Simulation summary

Q: What does DFT (r2SCAN) give for La2Pd2Si (C2/c)?
A: The computed band gap is 0.0 eV.